The reaction GeH4(g) → GeH3* + H* (dissociative adsorption) at the two atoms of one dimer (bare Si and bare Si) on clean Si(001)-2×1 with +1.5% in-plane biaxial strain (surface cell area 2.44 nm²) was studied in r²SCAN+rVV10, where its R(Ge-Si) in the transition-state geometry, new bond equals 2.99 Å, its R(H-Si) in the transition-state geometry, new bond equals 1.60 Å, its transition-state interatomic distance of the Ge–H bond broken in the reaction equals 1.81 Å and its minimum possible magnitude of the imaginary frequency at the saddle point equals 210 cm-1.